crystal & symmetry & case & method & remark & energy difference ΔE with respect to the Pnma phase [meV/atom] \\
\hline
rutile titanium dioxide & #136 & - & r²SCAN+rVV10 & doubtful: it includes the strain energy of another functional's geometry & -117.9 \\
lead fluoride & #225 & starting from the Aba2 structure & DFT-PBE & doubtful: it includes the strain energy of another functional's geometry & -25.80 \\
tetragonal strontium stannate & #140 & - & DFT-PBE & - & 11.63 \\
nickel monosilicide & #225 & - & LAK & doubtful: it includes the strain energy of another functional's geometry & 602.1 \\
GeF2 & P212121 & - & DFT-PBE & doubtful: it includes the strain energy of another functional's geometry & -15.53 \\
tin selenide & #216 & - & rev-vdW-DF2 & - & 315.6 \\
strontium hafnate & #127 & - & WC & doubtful: it includes the strain energy of another functional's geometry & 15.27 \\
NaSbO3 & Pm-3m & - & BLYP & doubtful: it includes the strain energy of another functional's geometry & 91.18 \\
molybdenum trioxide-II & - & - & AM05 & doubtful: it includes the strain energy of another functional's geometry & 0.11 \\
PtSi & P63mc & - & DFT-PBE & doubtful: it includes the strain energy of another functional's geometry & 273.1 \\
rock-salt germanium monosulfide & - & - & PET-OMat-S (machine-learned potential) & doubtful: it includes the strain energy of another functional's geometry & 49.66 \\
barium hydride & #225 & - & SevenNet-l3i5+D3(BJ) (machine-learned potential) & - & 10.05 \\
cesium lead bromide & #140 & - & PBE+D3(BJ) & doubtful: it includes the strain energy of another functional's geometry & 14.98 \\
Fe2P-type barium chloride & - & - & TPSS & doubtful: it includes the strain energy of another functional's geometry & 4.26 \\
barium disilicide & #212 & - & DFT (LDA) & doubtful: it includes the strain energy of another functional's geometry & -40.14 \\
rh-indium oxide & - & - & SevenNet-0 (machine-learned potential) & - & -179.9 \\
MnAs & P63/mmc & started as P63/mmc & DFT-PBE & doubtful: it includes the strain energy of another functional's geometry & 44.37 \\
ZrSi & Fm-3m & - & rSCAN & doubtful: it includes the strain energy of another functional's geometry & 222.9 \\
SrZrO3 & Imma & - & rigid-ion Morse (force field) & - & 3.94 \\
TiSi & F-43m & - & PET-MAD-S 1.6 (machine-learned potential) & - & 1484 \\
lithium iron phosphate & #43 & - & DFT (r2SCAN) & doubtful: it includes the strain energy of another functional's geometry & 56.84 \\
NaMgF3 & Cmcm & started as Cmcm & DFT (LDA) & doubtful: it includes the strain energy of another functional's geometry & 27.57 \\
Al2SiO5 & Cmcm & - & DFT (r2SCAN) & - & 105.1 \\
bismuth trifluoride & #225 & input cell with Fm-3m symmetry & DFT (LDA) & doubtful: it includes the strain energy of another functional's geometry & 190.6 \\